r2SCAN meta-GGA run on Y₇Pt₂Se₂ (space group Imm2), neutral vacant Y site (Va_Y) (next to 2 Pt and 2 Se), 33-atom cell finished: average nearest-neighbor outward relaxation at the defect site = 0.113 Å, largest displacement of a host atom = 0.223 Å
r2SCAN+SOC run on MgZrN₂ (101) (space group I4₁/amd), 16.0 Å film finished: calculated band-gap energy = 1.40 eV
r2SCAN meta-GGA run on alpha-iron(III) oxide (11-20) (space group R-3c), 7.0 Å film finished: largest atomic spin magnetic moment = 3.981 μ_B
DFT (PBEsol) run on YScTi2O7 (space group C2) finished: bulk modulus B = 131 GPa